orthorhombic CuK₂As in Cmcm by GGA-PBE → a-axis lattice constant 10.15 Å, lattice constant b 7.622 Å, c-axis length 5.960 Å, ρ 3.121 g/cm3, average nearest-neighbour interatomic distance 2.892 Å, minimum first-shell distance around Cu 2.357 Å
trigonal GaScYN₃ in P3m1, -1.5% biaxial strain parallel to (0001) by PET-OMat-S+D3(BJ) (machine-learned potential) → E_strained − E_unstrained 6.869 meV per atom, average in-plane stress (tensile positive) -6.542 GPa
tetragonal ordered Mo₀.₅W₀.₅O₃ in P4mm, (001) plane strained biaxially by -2.4%, remaining dimensions unchanged by PBE0@PBE → calculated band gap 2.35 eV
orthorhombic AlTh in Cmcm by r²SCAN+rVV10 → density of states within about 0.2 eV of the Fermi energy 0.936 states/eV per atom, ⟨v_F⟩ 3.703 10⁵ m/s
FeZnPBr in Pm by GGA-PBE → net spin moment 0.00 μ_B/atom
delta-Al₃Pd₂ in P3̄m1, +1.5% biaxial strain parallel to (112̄0) by GGA-PBEsol → out-of-plane strain normal to (112̄0) -1.243 %
tetragonal Ti₂HfPb₃O₉ in P4/mmm by GGA-PBEsol (remark: without LO-TO splitting) → highest optical phonon frequency at Γ 743 cm^-1
NaAgH2O2 in P21212 by GGA-PBEsol → bulk modulus B_0 26 GPa